{"formula": "interstitial B at the (211) twin boundary in θ-CuAl2", "case": "areal solute density 1/0.74 nm⁻²", "xc": "GGA-PBEsol", "remark": "not checked against measurements", "energy of the solute at its most stable segregation site minus that at an interstitial site in bulk CuAl2 [eV]": -0.64}